Q: What does MVS give for the CsAgSe4(100) surface (P212121, #19) (8.6 Å film)?
A: The E_vac − E_VBM is 4.57 eV.

Q: What does DFT-PBEsol give for substitutional La on the Sr site (LaSr) (4-fold site) in Sr5Ge3 (I4/mcm, #140) (10% La) (remark: doubtful: the average over energy may be far from the value at the Fermi level itself, and can even change the other way)?
A: The average DOS within approximately ±0.4 eV of the Fermi level is 0.420 states/eV per atom.

Q: What does DFT-PBEsol give for Mn4Fe2Pt2PdNi (I4mm, #107)?
A: The mean atomic volume is 12.9 A^3/atom.

Task: estimate the PET-MAD-S 1.6+D3(BJ) (machine-learned potential) result for substitutional Sb on the Sn site (SbSn) (next to 2 Ge and 2 Sn) in ordered Sn0.5Ge0.25Si0.25 (I212121, #24) (1 in 16).
Answer: substitutional energy 0.31 eV

Task: estimate the SOGGA result for B substituting for N (next to 3 Hf and 3 Nb) in HfNbN2 (P-6m2) (1 in 24).
Answer: average DOS within approximately ±0.4 eV of the Fermi level 0.285 states/eV per atom

Q: What does DFT-PBEsol give for substitutional Cd on the Hg site (CdHg) (site 2 of 2) in ordered Hg0.4Zn0.6Se0.8Te0.2 (Cm, #8) (1 in 6)?
A: The substitutional energy is -0.72 eV.

Q: What does SevenNet-0 (machine-learned potential) give for Ce2TeSeF2 (P4mm, #99)?
A: The mixing energy relative to CeTeF and CeSeF in the P4/nmm structure is 29.88 meV/atom.

Q: What does rev-vdW-DF2 give for a thin (110)-oriented layer of TiNb (about 10 Å thick, with Ta for the outermost Nb)?
A: The work function is 5.00 eV.

Task: estimate the rVV10 result for a neutral Se vacancy in NbSn2S4Se2 (C2/m) (27-atom cell).
Answer: average DOS within approximately ±0.4 eV of the Fermi level 0.316 states/eV per atom

Task: estimate the DFT-r2SCAN result for a neutral Te vacancy (3-fold site) in Ag2Te2Se (P-1) (30-atom cell, from the pure elements) (remark: doubtful: it includes the strain energy of another functional's geometry).
Answer: E_form 0.40 eV

Q: What does rVV10 give for Pt2Te (P63/mmc, #194)?
A: The mean atomic volume is 20.7 A^3/atom.

Q: What does DFT-PBEsol give for La3Cu3Al (P21/m, #11)?
A: The average DOS within approximately ±0.4 eV of the Fermi level is 0.915 states/eV per atom.

Task: estimate the DFT-PBEsol result for the FeRhPd(100) surface (P4/nmm, #129) (4.0 Å film).
Answer: average nearest-neighbour interatomic distance 2.462 Å, height difference between the highest and lowest nuclei in the film 2.706 Å and minimum nearest-neighbour distance 2.266 Å

Q: What does SevenNet-l3i5 (machine-learned potential) give for Sc3Zr2Co2 (C2/m, #12) (remark: without LO-TO splitting)?
A: The maximum zone-center phonon frequency (no LO-TO splitting) is 196 cm-1.

Task: estimate the DFT-r2SCAN result for the Ta2Co3Cu3(010) surface (Cm, #8) (7.2 Å film).
Answer: average DOS within approximately ±0.2 eV of the Fermi level 0.619 states/eV per atom, spin polarization around the Fermi energy -36.09 % and largest on-site spin moment 1.660 μB

Task: estimate the TM result for a neutral As-on-Pd antisite (AsPd) (12-fold site) in MgPd7As2Te2 (I4/mmm, #139) (24-atom cell, from the pure elements) (remark: doubtful: it includes the strain energy of another functional's geometry).
Answer: E_form 0.20 eV

Q: What does optB88-vdW give for the MgHfZn(100) surface (P4/nmm, #129) (8.0 Å film) (remark: doubtful: it includes the strain energy of another functional's geometry)?
A: The surface energy σ is 1.38 J m-2.

Task: estimate the PBEsol+DMFT result for a thin (10-10)-oriented layer of CrPdP (about 11 Å thick, with W for the outermost Cr).
Answer: max. long-lived d moment (PM state) 3.317 μB and highest instantaneous on-site magnetic moment of the d electrons 3.581 μB

Task: estimate the r2SCAN+rVV10 result for substitutional Sc on the Te site (ScTe) (site 1 of 3) in alpha-arsenic telluride (C2/m, #12) (1 in 18).
Answer: a-axis lattice constant 13.78 Å, lattice parameter b 4.050 Å, cell length c 10.29 Å, average of the 3 shortest interatomic distances from the doping site 2.922 Å and ΔV/V (per-atom volumes) -3.067 %

Task: estimate the r2SCAN+SOC result for YCoGa (P31m, #157).
Answer: average DOS within approximately ±0.4 eV of the Fermi level 0.834 states/eV per atom

Q: What does OFR2 give for substitutional In on the Bi site (InBi) (site 4 of 4) in Bi8Te3 (C2/m, #12) (1 in 24) (remark: doubtful: it includes the strain energy of another functional's geometry)?
A: The substitutional energy is 0.58 eV.

Task: estimate the DFT-r2SCAN result for a neutral Ba interstitial in BaCuAs (P213) (24-atom cell).
Answer: maximum atomic displacement in the host lattice 1.815 Å

Task: estimate the PET-OMAD-S (machine-learned potential) result for La4Pt2AuPb (Pmm2, #25).
Answer: mean atomic volume 27.0 A^3/atom

Task: estimate the DFT-HSE06 result for the (001) surface of Ag4SiO4 (P42/n) (9.3 Å film).
Answer: conduction band minimum below the vacuum level 5.37 eV

Task: estimate the r2SCAN+D3(BJ) result for a two-dimensional (2D) nanosheet of TaMo3ReS10 (Cm, #8) (2 layers) (remark: doubtful).
Answer: E_vac − E_VBM 5.22 eV

Q: What does DFT-PBEsol give for a two-dimensional (2D) nanosheet of CdAt2?
A: The theoretical largest spacing between adjacent energy levels near the Fermi level is 1.906 eV and the theoretical electronic gap between occupied and empty levels is 1.906 eV.

Task: estimate the DFT-r2SCAN result for a neutral Ni vacancy (next to 4 Ni and 8 Pt) in NiPt (C2/m) (32-atom cell, Ni-rich).
Answer: E_form 1.30 eV

Q: What does DFT-r2SCAN give for Y2PtSi (Amm2)?
A: The mean atomic volume is 22.3 A^3/atom.

Task: estimate the DFT (LDA) result for a neutral Al vacancy in In2Al2AsSb3 (P-4m2) (32-atom cell, from the pure elements) (remark: doubtful: it includes the strain energy of another functional's geometry).
Answer: E_form 2.77 eV

Q: What does DFT (LDA) give for a two-dimensional (2D) nanosheet of KOsOBr4 (C2/m, #12) (1 layer) (remark: doubtful: it includes the strain energy of another functional's geometry)?
A: The formation energy per atom is -1.06 eV atom⁻¹.

Task: estimate the r2SCAN+rVV10 result for a two-dimensional (2D) nanosheet of PtTa2Se6 (C2/m, #12) (1 layer).
Answer: average DOS within approximately ±0.2 eV of the Fermi level 0.153 states/eV per atom

Q: What does DFT-PBEsol give for the InGa2PSb2(010) surface (Cm, #8) (4.2 Å film)?
A: The theoretical minimum direct band gap is 1.302 eV.